perovskite-phase SrHfO3 with Ca occupying 6 of the Sr sites in 8 formula units, one quasi-random cell, stress-free by r2SCAN+rVV10 (remark: not checked against measurements) -> energy measured from the phase-separated perovskites 0.25 SrHfO3 + 0.75 CaHfO3 41.6 meV per formula unit